| Crystal | Space group | System | Method | Result | experiment |
|---|---|---|---|---|---|
| Sc₉Ti₃N₁₃ | R3 | neutral Va_N, N-rich conditions | r2SCAN | defect formation energy 2.73 eV | - |
| Fe₂O(NO₃)₄ | Fdd2 | - | r2SCAN+U+rVV10 | largest atomic moment 3.70 μB; magnetisation 0.00 T; lead of parallel spins over the best other order -157 meV per magnetic atom | - |
| SrRuO₄ | I4₁/amd | - | r2SCAN | bulk modulus 65 GPa | - |
| Y₂O₂S | P6₃/mmc | - | r2SCAN | density 4.87 g/cm³; energy above competing phases 6 meV/atom; cohesive energy 6.89 eV/atom | Y2O2S (hexagonal, P-3m1): density = 4.9 g/cm³ |
| Pd₃Te₂ | R32 | (101̄1) surface plane, slab: large | r2SCAN | adsorption energy of H by r2SCAN 0.21 eV; adsorption energy of CO by r2SCAN -0.84 eV; adsorption energy of H less that of CO by r2SCAN 1.06 eV | - |
| W5Ge | P4/nmm | - | r2SCAN | volume 15.6 Å³ per atom | - |
| NbPtAl | F4̄3m | neutral Va_Pt | r2SCAN | energy of a vacancy of the most electronegative element 5.12 eV; change of the net moment by a vacancy 0.00 μB | - |
| Mg₄Mo₃O₁₂ | Pnma | - | r2SCAN+U | density 4.12 g/cm³; energy above competing phases 58 meV/atom | - |
| Pa₃SbN₄ | P4/mmm | Heᵢ | r2SCAN | binding energy of one added He atom -1.26 eV; volume that one added He atom takes up 2.3 Å³; change of the cell's net moment with one He atom added 0.00 μB | - |
| Ti₉O₂N₈ | C2/m | (2 0 3̄) surface plane | r2SCAN | work function 3.03 eV | - |
| BaCa₃N₂F₂ | P2/c | (0 1 0) surface plane | DD-RSH-CAM, as a correction to r2SCAN | ionisation energy by DD-RSH-CAM at the most stable face 2.46 eV; electron affinity by DD-RSH-CAM -1.15 eV | - |
| Ru₂Si₂O₉ | Cm | - | r2SCAN+rVV10 | energy of formation -1.91 eV per atom | - |